DFT results

Crystal; Symmetry; Functional; Result; experiment
La3YS6; R-3, #148; r²SCAN+rVV10; "shear modulus 18.7 GPa; modulus of elasticity in tension 51.1 GPa; Poisson's ratio 0.37; volumetric mass density 4.03 g/cc; bulk modulus (K) 63.2 GPa; AU 0.57"; -
CaMg2Sb2; P-3m1, #164; r²SCAN+rVV10; average electron effective mass 0.33 m0; -
Ru2TaIn; Fm-3m, #225; r²SCAN; volume per atom 15.8 Å³/atom; -
CeAg2ZnF8; P-1, #2; r²SCAN; "hole effective mass mh* at 26° to the [011] axis 9.7 m0; mh* (3° from a*) 16 m0"; -
Sc3Te2S2; C2/m; r²SCAN; "occupation n_3p per S atom 4.8; occupied S 3p band center relative to the Fermi level -4.82 eV"; -
Cu8As; I4/mmm, #139; r²SCAN; "plasma frequency 6.19 eV; √⟨v_F²⟩ 7.59 ×10⁵ m/s; resistivity–mean free path product (ρλ) 10.1 ×10⁻¹⁶ Ω m²; lowest free-carrier plasma energy 6.05 eV; highest plasma frequency ωp in any direction 6.46 eV; resistivity–mean free path product along the best axis 9.26 ×10⁻¹⁶ Ω m²"; -
Sc5Rh4Al; P4/mmm, #123; r²SCAN; "occupation n_3d per Sc atom 1.8; occupied Sc 3d band center relative to the Fermi level -2.58 eV; occupation n_4d per Rh atom 8.4; occupied Rh 4d band center relative to the Fermi level -2.97 eV; occupation n_3p per Al atom 2.5; occupied Al 3p band center relative to the Fermi level -2.59 eV"; -
NbCoNiRh; Pmmm, #47; r²SCAN; "occupation n_4d per Nb atom 4.2; occupied Nb 4d band center relative to the Fermi level -3.59 eV; occupation n_3d per Co atom 7.8; occupied Co 3d band center relative to the Fermi level -2.21 eV; occupation n_3d per Ni atom 8.8; occupied Ni 3d band center relative to the Fermi level -2.36 eV"; -
MgRh2Ga2; P4/mbm, #127; r²SCAN; "electric field gradient (EFG) Vzz at gallium nuclei -4.51 ×10²¹ V/m²; Ga quadrupolar asymmetry parameter ηQ 0.46; Ga quadrupolar coupling magnitude 18.6 MHz; highest Ga NQR frequency 9.64 MHz"; -
orthorhombic MnAl6; -; r²SCAN; compression modulus 91 GPa; -
Li2AcInO4; I-42m; r²SCAN; "average Bader charge of Li 0.89 e; average Bader charge of In 1.78 e; average Bader charge of Ac 2.24 e; average Bader charge of O -1.45 e"; -
Sc2Ti3Zn2; R3m, #160; r²SCAN; volume per atom 18.0 Å³/atom; -
Sr3Al2Si4; C2/m; r²SCAN; "wavelength of the reflectance dip 580 nm; reflectivity at the bottom of the spectral dip 27 %"; -
Y3Ru3Zn; Cmcm, #63; r²SCAN; "Y 4d contribution to N(EF) in states per eV per Y atom 0.41; Ru 4d contribution to N(EF) in states per eV per Ru atom 0.79; Zn 3d contribution to N(EF) in states per eV per Zn atom 0.020"; -
defect chalcopyrite zinc gallium selenide; -; GW (G0W0@r²SCAN); "theoretical minimum direct band gap 2.90 eV; Z factor at the valence band edge 0.77; Z_CBM 0.80; theoretical fundamental gap including spin–orbit effects 2.77 eV; theoretical minimum vertical band gap in the presence of SOC 2.77 eV"; band gap 2.2 eV (defect chalcopyrite, 298 K, approximate)
CaCm(PO4)2; P-1, #2; r²SCAN; volume per atom 11.8 Å³/atom; -
SrAu2S4; I4_1/a, #88; r²SCAN; "nearest-neighbour bond length d(Au–S) 2.36 Å; nearest-neighbour bond length d(Sr–S) 3.08 Å"; -
NaBaAsS3; P2_1/c, #14; r²SCAN+rVV10; "Ba quadrupolar coupling magnitude 13.8 MHz; highest Ba NQR frequency 6.97 MHz; electric field gradient (EFG) Vzz at arsenic nuclei -17.8 ×10²¹ V/m²; As quadrupolar asymmetry parameter ηQ 0.14; As quadrupolar coupling magnitude 134 MHz; highest As NQR frequency 67.2 MHz"; -
AgW2O2F9; P2/c; r²SCAN+rVV10; "average Bader charge of Ag 0.89 e; average Bader charge of W 3.29 e; average Bader charge of O -0.79 e; average Bader charge of F -0.65 e"; -
BaV4F12; I4/mmm, #139; r²SCAN+U; "nearest-neighbour bond length d(V–F) 1.99 Å; nearest-neighbour bond length d(Ba–F) 2.73 Å"; -
YGaBr; P-3m1; r²SCAN+rVV10; "interband part of Im ε(ω) at a photon energy of 3 eV 7.2; interband part of Im ε(ω) at a photon energy of 5 eV 5.7"; -
NaLi2VF6; R3, #146; r²SCAN+U; magnetic moment at the V site 1.55 Bohr magnetons; -
Ra2Cu2ThSe5; C2/m, #12; r²SCAN+rVV10; theoretical minimum vertical band gap in the presence of SOC 1.03 eV; -
BaCaHgSb2; Cmc2_1, #36; r²SCAN+rVV10; "electron effective mass me* along the a direction 0.15 m0; electron m* (∥ c) 0.44 m0; electron effective mass along b 0.85 m0"; -
Rb3Y3TiS8; R-3m; r²SCAN+rVV10; theoretical band gap 1.52 eV; -
MgRuSn2; Cmcm, #63; r²SCAN; "electric field gradient (EFG) Vzz at magnesium nuclei -2.18 ×10²¹ V/m²; Mg quadrupolar asymmetry parameter ηQ 0.63; Mg quadrupolar coupling magnitude 10.5 MHz; highest Mg NQR frequency 2.95 MHz; electric field gradient (EFG) Vzz at ruthenium nuclei 7.77 ×10²¹ V/m²; Ru quadrupolar asymmetry parameter ηQ 0.11"; -
Cs2Li2B2P4O15; P-1; HSE; theoretical band gap 7.35 eV; -
W3NiB3; Cmcm, #63; r²SCAN; "average Bader charge of W 0.88 e; average Bader charge of Ni -0.28 e; average Bader charge of B -0.79 e"; -
MoCrCo; Imma, #74; r²SCAN; "bare Drude plasma energy 3.29 eV; minimum Drude plasma frequency over polarization directions 3.18 eV; lowest plasmon excitation energy 10.29 eV; plasmonic figure of merit −ε′/ε″ at 633 nm 0.07; αs (opaque sample) 35 %; fraction of daylight transmitted by a 10-nm-thick film 12 %"; -
Cd2As3I; C2/c; r²SCAN+rVV10; "elastic constant C44 22.3 GPa; elastic constant C55 19.8 GPa; elastic constant C66 28.6 GPa; elastic constant C15 -5.1 GPa; elastic constant C25 -3.8 GPa; elastic constant C35 -3.1 GPa"; -
CaMnGe; P4/nmm, #129; r²SCAN; average electron effective mass 0.60 m0; -
Ca2InVO6; P21/c; r²SCAN; "shear modulus 84.8 GPa; modulus of elasticity in tension 218 GPa; Poisson's ratio 0.29; volumetric mass density 4.86 g/cc; bulk modulus (K) 169 GPa; AU 0.13"; -